* ZrPdGeSi [Pmn21]: HSE06 D(E) averaged from about 0.2 eV below to about 0.2 eV above E_F 0.164 states/eV per atom